Calculations on orthorhombic LiSe2O2Cl (space group Imm2) with PBE+D3(BJ) yield a harmonic average of the effective mass of holes over crystal directions of 1.114 m₀. Calculations on monoclinic Mg2SnGeN4 (space group Pc) (uniaxial [001] strain of -2%) with DFT-PBE yield a harmonic average of the effective mass of holes over crystal directions of 0.533 m₀. Calculations on tetragonal K2TaNbO6 (space group P4/mmm) with DFT-PBEsol (remark: doubtful) yield a harmonic average of the effective mass of holes over crystal directions of 1.454 m₀. Calculations on rhombohedral ordered Al0.5In1.5O3 (space group R3) with DFT-PBEsol (remark: doubtful) yield a harmonic average of the effective mass of holes over crystal directions of 2.489 m₀. With WC, we obtain for ferroelectric LiNbO3 (remark: doubtful) a harmonic average of the effective mass of holes over crystal directions of 1.902 m₀. With DFT-PBEsol, we obtain for hexagonal ordered Ge0.5Si0.5O2 (space group P-6m2) (at 8 GPa) (remark: doubtful) a harmonic average of the effective mass of holes over crystal directions of 1.762 m₀. Calculations on InHF2 (space group P4/mmm) with DFT-PBE yield a harmonic average of the effective mass of holes over crystal directions of 0.599 m₀. With GLLB-SC, we obtain for a freestanding sheet of PbTe a harmonic average of the effective mass of holes over crystal directions of 0.474 m₀. Calculations on Y2GaInN4 (space group R3m) with DFT-PBE yield a harmonic average of the effective mass of holes over crystal directions of 0.642 m₀. Calculations on SiGe (space group R-3m) (+1.5% biaxial strain in the (0001) plane) with DFT-PBE (remark: doubtful: the gap is so narrow that the bands may be inverted) yield a harmonic average of the effective mass of holes over crystal directions of 0.094 m₀. With DFT-PBEsol, we obtain for α-Si3N4 (space group P31c) (uniaxial [0001] strain of -0.8%) (remark: doubtful) a harmonic average of the effective mass of holes over crystal directions of 1.326 m₀. Calculations on rhombohedral Sc2In2Al3N7 (space group R3m) (-3% biaxial (0001) strain at constant perpendicular cell length) with DFT-r2SCAN yield a harmonic average of the effective mass of holes over crystal directions of 0.629 m₀, an energy relative to the unstrained structure of 37.09 meV/atom and a mean biaxial stress (tension positive) of -19.83 GPa. Calculations on rhombohedral Al4PAs2Sb (space group R3m) with DFT (LDA) yield a harmonic average of the effective mass of holes over crystal directions of 0.276 m₀. With DFT-PBE, we obtain for orthorhombic InAl2P3 (space group Cmc2_1) ((001) plane strained biaxially by -2.25%) a harmonic average of the effective mass of holes over crystal directions of 0.369 m₀, an energy relative to the unstrained structure of 12.24 meV/atom and a mean biaxial stress (tension positive) of -3.980 GPa. With rVV10, we obtain for tetragonal In2GaP3 (space group I-4m2) a harmonic average of the effective mass of holes over crystal directions of 0.141 m₀. Calculations on monoclinic K4AgAuBi2 (space group C2/m) ((100) plane strained biaxially by +1%) with DFT-r2SCAN yield a harmonic average of the effective mass of holes over crystal directions of 1.233 m₀, an energy relative to the unstrained structure of 0.517 meV/atom and a mean biaxial stress (tension positive) of 0.238 GPa.